Computed values

LaCu5 (F-43m) by hybrid DFT (HSE06) (remark: without LO-TO splitting) => highest zone-center phonon 248 cm-1
Ba<sub>3</sub>FeSb<sub>2</sub>O<sub>6</sub> (P-3m1) by DFT-LDA => density of states within about 0.4 eV of the Fermi level 0.472 states/eV per atom, spin polarisation near the Fermi level -51.67 %, largest spin moment on one atom 3.453 μB
nitrogen (C2/c), at p = 4 GPa by r2SCAN+D3(BJ) => volume 14.2 Å³/atom
Lu4Si3GeO14 (R-3m) by DFT (PBEsol) => electron effective mass 0.49 m_e
Ga<sub>4</sub>SbBi<sub>3</sub> (P-43m) by PET-MAD-S 1.6 (machine-learned potential) => volume 31.3 Å³/atom
Cd<sub>3</sub>AsCl<sub>2</sub>Br (Pm) by MACE-MPA-0 (machine-learned potential) => bulk modulus 17 GPa
RhCu<sub>4</sub>Al<sub>5</sub> (C2/m) by DFT (r2SCAN) => bulk modulus 137 GPa
BaSrSi<sub>4</sub> (P2/m) by DFT-LDA (remark: doubtful: it includes the strain energy of another functional's geometry) => formation energy -0.48 eV/atom
Rb2AgF5 (P4/mmm) by DFT (r2SCAN) => volume 19.5 Å³/atom
Sr2CaIrO6 (P21/c) by DFT (r2SCAN) (remark: not the ground state) => calculated band gap 0.39 eV
Si<sub>3</sub>Ge<sub>5</sub>O<sub>16</sub> (P1) by DFT (r2SCAN) => longest distance from Si to its first shell of neighbours 1.635 Å
Au2CuSnTe4 (I-42m) by hybrid DFT (HSE06) => formation energy -0.15 eV/atom
Si<sub>5</sub>C<sub>3</sub> (P-4m2), in the unit cell of Ge<sub>5</sub>C<sub>3</sub> by optB88-vdW (remark: doubtful: the k-mesh, or the interpolation on it, may be too coarse) => density of states within about 0.2 eV of the Fermi level 0.253 states/eV per atom
LiTiIrSn (F-43m) by BLYP => volume 16.5 Å³/atom
Sb<sub>2</sub>Si<sub>3</sub>S<sub>9</sub> (P6<sub>3</sub>/m) by rev-vdW-DF2 => hole mass (harmonic mean over directions) 2.252 m_e
TaV<sub>7</sub> (I4/mmm), +4.5% shear deformation between [001] and [100] by DFT (PBEsol) (remark: doubtful) => energy relative to the unstrained cell 2.378 meV/atom
GaAl<sub>7</sub>P<sub>2</sub>As<sub>6</sub> (Pm), biaxial ε<sub>∥</sub> = -1%, (100) plane by DFT (r2SCAN) => hole mass (harmonic mean over directions) 0.287 m_e, energy relative to the unstrained cell 2.104 meV/atom, mean in-plane stress, positive in tension -1.508 GPa
D019 MoCo<sub>3</sub> (P6<sub>3</sub>/mmc), biaxial ε<sub>∥</sub> = +1%, (0001) plane by PBEsol+SOC => density of states within about 0.2 eV of the Fermi level 0.794 states/eV per atom, largest spin moment on one atom 0.340 μB, largest orbital moment on one atom, in size 0.012 μB
pyrite-type platinum pernitride, [001] axis strained uniaxially by +0.5% by rev-vdW-DF2 => calculated band gap 1.74 eV
C<sub>6</sub>H<sub>22</sub>Br<sub>4</sub>N<sub>2</sub>Sn (P-1) by DFT-LDA => hole mass (harmonic mean over directions) 2.357 m_e
TaPtSe4 (P2/m), at 2 GPa by DFT (r2SCAN) => density of states within about 0.2 eV of the Fermi level 0.520 states/eV per atom
C<sub>6</sub>FI<sub>2</sub>N<sub>3</sub>O<sub>6</sub> (C2) by HSE06+D3 (remark: doubtful: two programs disagree under rVV10) => shortest distance from C to its first shell of neighbours 1.315 Å
Fe<sub>3</sub>Rh<sub>2</sub>PtNi<sub>2</sub> (Cm) by PET-OMat-S (machine-learned potential) => formation energy -0.03 eV/atom
lanthanum yttrium oxide (P-6m2), biaxial ε<sub>∥</sub> = -1.6%, (0001) plane by hybrid DFT (HSE06) => volume 19.9 Å³/atom